Calculated properties

rSCAN run on LaY5Sc2O12 (space group P1, triclinic), under an applied pressure of 9 GPa finished: calculated electronic band gap = 5.1 eV
evGW0@r2SCAN run on Sr3MoO6 (space group C2/m) finished: calculated minimum vertical band gap = 4.444 eV
r2SCAN+rVV10 run on MoPt4S6Se4 (space group P3m1, trigonal) (remark: doubtful: two programs disagree under rev-vdW-DF2) finished: lattice parameter c = 27.23 Å
MACE-MPA-0 (machine-learned potential) run on NiAgPd2Al2 (space group P3m1, trigonal) finished: enthalpy of formation = -0.5 eV/atom